Computed values

[HSE06 (partly with r2SCAN force constants) + T-matrix and Boltzmann transport] BN (F-43m, No. 216), Ni_B center, neutral charge state, spin moment 3 μB, defect density 1×10²⁰ cm⁻³ (remark: the same calculation in r2SCAN missed its lab check; leaves out scattering by the defect's spin or reorientation; from a small supercell, whose images affect the defect strongly): phonon thermal conductivity at 200 K = 600 W/m-K, phonon thermal conductivity at 400 K = 338 W/m-K, phonon thermal conductivity at 600 K = 285 W/m-K
[HSE06 (partly with r2SCAN force constants) + T-matrix and Boltzmann transport] zincblende GeSi (F-43m, No. 216), Pb_Si center, ordered structure, neutral charge state, defect concentration 1×10²⁰ cm⁻³ (remark: the same calculation in r2SCAN missed its lab check; the real, disordered material conducts heat much less well): phonon thermal conductivity at 200 K = 54.1 W/m-K, phonon thermal conductivity at 400 K = 34.9 W/m-K, phonon thermal conductivity at 600 K = 27.1 W/m-K
[r2SCAN + T-matrix and Boltzmann transport] MgO (Fm-3m), Er on Mg's site, charge +1, no free-carrier scattering, 1e20 defects/cm³ (remark: this method missed its lab check on dopants that give free carriers; the defect's scattering is probably a little low): phonon thermal conductivity at 200 K = 50.0 W/m-K, phonon thermal conductivity at 400 K = 28.9 W/m-K, phonon thermal conductivity at 600 K = 19.6 W/m-K
[HSE06 (partly with r2SCAN force constants) + T-matrix and Boltzmann transport] alpha-Al2O3 (R-3c), Sb on Al's site, neutral, 1e20 defects/cm³, averaged over directions (remark: the same calculation in r2SCAN missed its lab check; may not be converged in the phonon mesh): phonon thermal conductivity at 200 K = 39.7 W/m-K, phonon thermal conductivity at 400 K = 19.4 W/m-K, phonon thermal conductivity at 600 K = 13.5 W/m-K
[r2SCAN + T-matrix and Boltzmann transport] corundum-type Ga2O3, As_Ga center, defects of charge +2 at 1×10²⁰ cm⁻³, no scattering by free electrons or holes, mean over crystal directions (remark: this method missed its lab check on dopants that give free carriers; the defect's scattering is probably a little low): phonon thermal conductivity at 200 K = 25.5 W/m-K, phonon thermal conductivity at 400 K = 11.2 W/m-K, phonon thermal conductivity at 600 K = 7.34 W/m-K
[PBEsol (partly with r2SCAN force constants) + T-matrix and Boltzmann transport] zincblende SiC, In_C center, defect conc. 1E20/cm3, q = +2, 3 unpaired e⁻, excl. free-carrier scattering (remark: the same calculation in r2SCAN missed its lab check on dopants that give free carriers; the defect's scattering is probably a little low; leaves out scattering by the defect's spin or reorientation; may not be converged in the phonon mesh; from a small supercell, whose images affect the defect strongly): phonon thermal conductivity at 200 K = 207 W/m-K, phonon thermal conductivity at 400 K = 141 W/m-K, phonon thermal conductivity at 600 K = 107 W/m-K
[PBEsol (partly with r2SCAN force constants) + T-matrix and Boltzmann transport] GaP (gallium phosphide), B_Ga center, uncharged defects, concentration 1×10^20 cm^-3 (remark: the same calculation in r2SCAN missed its lab check): phonon thermal conductivity at 200 K = 77.8 W/m-K, phonon thermal conductivity at 400 K = 41.6 W/m-K, phonon thermal conductivity at 600 K = 28.0 W/m-K
[PBEsol (partly with r2SCAN force constants) + T-matrix and Boltzmann transport] AlN (aluminum nitride), C_N center, defects of charge -1 at 1×10²⁰ cm⁻³, no scattering by free electrons or holes, mean over crystal directions (remark: the same calculation in r2SCAN missed its lab check on dopants that give free carriers; the defect's scattering is probably a little low; the change in the bonds probably reaches beyond the atoms calculated): phonon thermal conductivity at 200 K = 501 W/m-K, phonon thermal conductivity at 400 K = 184 W/m-K, phonon thermal conductivity at 600 K = 112 W/m-K
[HSE06 (partly with r2SCAN force constants) + T-matrix and Boltzmann transport] zinc-blende GaAs (F-43m), F on As's site, charge +2, F relaxed off the site, no free-carrier scattering, 1e20 defects/cm³ (remark: the same calculation in r2SCAN missed its lab check on dopants that give free carriers; the defect's scattering is probably a little low): phonon thermal conductivity at 200 K = 24.6 W/m-K, phonon thermal conductivity at 400 K = 15.5 W/m-K, phonon thermal conductivity at 600 K = 11.6 W/m-K
[HSE06 (partly with r2SCAN force constants) + T-matrix and Boltzmann transport] GaN (gallium nitride), Cd_Ga center, defects of charge -1 at 1×10²⁰ cm⁻³, no scattering by free electrons or holes, mean over crystal directions (remark: the same calculation in r2SCAN missed its lab check on dopants that give free carriers; the defect's scattering is probably a little low): phonon thermal conductivity at 200 K = 186 W/m-K, phonon thermal conductivity at 400 K = 97.4 W/m-K, phonon thermal conductivity at 600 K = 68.8 W/m-K
[HSE06 (partly with r2SCAN force constants) + T-matrix and Boltzmann transport] ZnInGaO4 (R3m), W on In's site, ordered model, charge +3, no free-carrier scattering, 1e20 defects/cm³, averaged over directions (remark: the same calculation in r2SCAN missed its lab check on dopants that give free carriers; the defect's scattering is probably a little low; the change in the bonds probably reaches beyond the atoms calculated; the real, disordered material conducts heat much less well): phonon thermal conductivity at 200 K = 23.6 W/m-K, phonon thermal conductivity at 400 K = 12.2 W/m-K, phonon thermal conductivity at 600 K = 8.48 W/m-K
[r2SCAN + T-matrix and Boltzmann transport] cubic In2O3, Zn_i center, 1×10²⁰ cm⁻³ of defects in the +2 charge state, neglecting phonon-carrier scattering (remark: this method missed its lab check on dopants that give free carriers; the defect's scattering is probably a little low): phonon thermal conductivity at 200 K = 12.8 W/m-K, phonon thermal conductivity at 400 K = 7.04 W/m-K, phonon thermal conductivity at 600 K = 5.12 W/m-K
[HSE06 (partly with r2SCAN force constants) + T-matrix and Boltzmann transport] cubic BAs (F-43m), interstitial Si, charge +2, no free-carrier scattering, 1e20 defects/cm³ (remark: the same calculation in r2SCAN missed its lab check on dopants that give free carriers; from a small supercell, whose images affect the defect strongly): phonon thermal conductivity at 200 K = 216 W/m-K, phonon thermal conductivity at 400 K = 113 W/m-K, phonon thermal conductivity at 600 K = 86.4 W/m-K
[PBEsol (partly with r2SCAN force constants) + T-matrix and Boltzmann transport] InP (indium phosphide), Gd_In center, uncharged defects, concentration 1×10^20 cm^-3 (remark: the same calculation in r2SCAN missed its lab check): phonon thermal conductivity at 200 K = 27.0 W/m-K, phonon thermal conductivity at 400 K = 15.0 W/m-K, phonon thermal conductivity at 600 K = 10.2 W/m-K
[HSE06 (partly with r2SCAN force constants) + T-matrix and Boltzmann transport] InAs (indium arsenide), F_As center, zero net charge, vacancy-interstitial-type complex with fluorine off-center, concentration 1x10^20 cm^-3 (remark: the same calculation in r2SCAN missed its lab check; rough, as a distortion around the defect is nearly unstable): phonon thermal conductivity at 200 K = 13.6 W/m-K, phonon thermal conductivity at 400 K = 8.34 W/m-K, phonon thermal conductivity at 600 K = 6.11 W/m-K
[PBEsol (partly with r2SCAN force constants) + T-matrix and Boltzmann transport] ZnO (zinc oxide), Bi_Zn center, defects of charge +1 at 1×10²⁰ cm⁻³, no scattering by free electrons or holes, mean over crystal directions (remark: the same calculation in r2SCAN missed its lab check on dopants that give free carriers; the defect's scattering is probably a little low): phonon thermal conductivity at 200 K = 31.0 W/m-K, phonon thermal conductivity at 400 K = 18.2 W/m-K, phonon thermal conductivity at 600 K = 12.5 W/m-K
[HSE06 (partly with r2SCAN force constants) + T-matrix and Boltzmann transport] zinc-blende AlAs (F-43m), F on As's site, neutral, F relaxed off the site, like an interstitial beside a vacancy, 1e20 defects/cm³ (remark: the same calculation in r2SCAN missed its lab check): phonon thermal conductivity at 200 K = 40.5 W/m-K, phonon thermal conductivity at 400 K = 25.0 W/m-K, phonon thermal conductivity at 600 K = 18.8 W/m-K
[HSE06 (partly with r2SCAN force constants) + T-matrix and Boltzmann transport] Si, Zr_Si center, charge state 0, optimized geometry with off-center Zr, 1E20 defects/cc (remark: the same calculation in r2SCAN missed its lab check; from a small supercell, whose images affect the defect strongly): phonon thermal conductivity at 200 K = 91.3 W/m-K, phonon thermal conductivity at 400 K = 51.6 W/m-K, phonon thermal conductivity at 600 K = 37.7 W/m-K
[r2SCAN + T-matrix and Boltzmann transport] beta-Si3N4, Mg_Si center, defects of charge -2 at 1×10²⁰ cm⁻³, no scattering by free electrons or holes, mean over crystal directions (remark: this method missed its lab check on dopants that give free carriers; the defect's scattering is probably a little low; this method makes the pure crystal's conductivity far too high): phonon thermal conductivity at 200 K = 161 W/m-K, phonon thermal conductivity at 400 K = 81.9 W/m-K, phonon thermal conductivity at 600 K = 56.5 W/m-K
[r2SCAN + T-matrix and Boltzmann transport] diamond-cubic Ge (Fd-3m), Y on Ge's site, charge +1, Y relaxed off the site, no free-carrier scattering, 1e20 defects/cm³ (remark: this method missed its lab check on dopants that give free carriers; rough, as an atom is too loosely held to be harmonic; sensitive to a small gap between the defect's levels): phonon thermal conductivity at 200 K = 28.1 W/m-K, phonon thermal conductivity at 400 K = 18.3 W/m-K, phonon thermal conductivity at 600 K = 13.9 W/m-K
[PBEsol (partly with r2SCAN force constants) + T-matrix and Boltzmann transport] GaSb (gallium antimonide), Ge_Ga center, 1×10²⁰ cm⁻³ of defects in the +1 charge state, neglecting phonon-carrier scattering (remark: the same calculation in r2SCAN missed its lab check on dopants that give free carriers; the defect's scattering is probably a little low; the change in the bonds probably reaches beyond the atoms calculated; the host's gap nearly or wholly closes in this functional): phonon thermal conductivity at 200 K = 45.6 W/m-K, phonon thermal conductivity at 400 K = 19.7 W/m-K, phonon thermal conductivity at 600 K = 11.6 W/m-K
[r2SCAN + T-matrix and Boltzmann transport] monoclinic HfO2 (P21/c, No. 14), H_i center, defects of charge -1 at 1×10²⁰ cm⁻³, no scattering by free electrons or holes, mean over crystal directions (remark: this method missed its lab check on dopants that give free carriers; the defect's scattering is probably a little low; the host's anharmonic force constants fit less well than usual): phonon thermal conductivity at 200 K = 17.5 W/m-K, phonon thermal conductivity at 400 K = 8.68 W/m-K, phonon thermal conductivity at 600 K = 5.97 W/m-K
[PBEsol (partly with r2SCAN force constants) + T-matrix and Boltzmann transport] wurtzite BeO (P63mc), S on O's site, neutral, 1e20 defects/cm³, averaged over directions (remark: the same calculation in r2SCAN missed its lab check): phonon thermal conductivity at 200 K = 353 W/m-K, phonon thermal conductivity at 400 K = 167 W/m-K, phonon thermal conductivity at 600 K = 112 W/m-K
[PBEsol (partly with r2SCAN force constants) + T-matrix and Boltzmann transport] AlSb (F-43m), P on Sb's site, neutral, 1e20 defects/cm³ (remark: the same calculation in r2SCAN missed its lab check): phonon thermal conductivity at 200 K = 37.0 W/m-K, phonon thermal conductivity at 400 K = 19.6 W/m-K, phonon thermal conductivity at 600 K = 13.0 W/m-K
[PBEsol (partly with r2SCAN force constants) + T-matrix and Boltzmann transport] zincblende BP (F-43m, No. 216), As_B center, uncharged defects, concentration 1×10^20 cm^-3 (remark: the same calculation in r2SCAN missed its lab check; rough, as its electronic state depends on the k-points): phonon thermal conductivity at 200 K = 205 W/m-K, phonon thermal conductivity at 400 K = 111 W/m-K, phonon thermal conductivity at 600 K = 82.4 W/m-K
[HSE06 (partly with r2SCAN force constants) + T-matrix and Boltzmann transport] C (Fd-3m, No. 227), Cu_C center, neutral charge state, spin moment 3 μB, defect density 1×10²⁰ cm⁻³ (remark: the same calculation in r2SCAN missed its lab check; leaves out scattering by the defect's spin or reorientation; from a small supercell, whose images affect the defect strongly): phonon thermal conductivity at 200 K = 1030 W/m-K, phonon thermal conductivity at 400 K = 560 W/m-K, phonon thermal conductivity at 600 K = 481 W/m-K